Calculated properties

Crystal & Symmetry & System & Theory & Remark & Result \\
\hline
alpha-quartz SiO$_{2}$ & - & gallium–zirconium complex ($\mathrm{Ga_{Si}}$–$\mathrm{Zr_{Si}}$), spin-polarized, total moment 2 μB at charge state +1 and 1 μB at charge state 0, not the lowest-energy structure but a metastable one at charge state +1 & HSE06 & the same atoms are lower as another defect; from an extrapolated curve; such barriers missed their lab check, and real ones can be far lower & height of the crossing point above the initial-state minimum in the configuration coordinate diagram, hole capture at q = 0 0.20 eV; Marcus barrier for valence-band hole capture by the 0 charge state 0.21 eV \\
rutile GeO2 & P42/mnm & Ni on Ge's site, net spin 1 μB at charge -1 and 2 μB at charge -2 & r2SCAN & such barriers missed their lab check, and real ones can be far lower & classical electron trapping barrier from configuration-coordinate potential energy curves, defect charge -1 before capture 0.01 eV; Marcus activation energy for electron capture by the defect in charge state -1 0.01 eV; height of the crossing point above the initial-state minimum in the configuration coordinate diagram, hole capture at q = -2 0.24 eV; Marcus barrier for valence-band hole capture by the -2 charge state 0.19 eV \\
N on O's site near the interface of Al2O3 on GaN(0001) & - & 1.8 Å into the amorphous Al2O3 from interface 2, the N face, (000-1), of GaN against Al2O3, at a site bonded to 3 Al, Fermi level at the VBM of GaN, against N2 molecules and O2 molecules & HISS & one site in one model; not checked against measurements & formation energy of the +1 charge state 4.42 eV; formation energy of the 0 charge state 5.25 eV \\
hexagonal GaN & - & interstitial gold ($\mathrm{Au_{i}}$), charge +2, spin 1/2, about Cs symmetry, nucleus: Ga with 4 N at 1.90 to 2.01 Å and 1 Ga at 2.73 Å, 5.69 Å from the atom with the most spin & HSE06 & the sign means little, as η is near 1 & ⁶⁹Ga quadrupole coupling constant -31.3 MHz; quadrupole asymmetry parameter 0.96 \\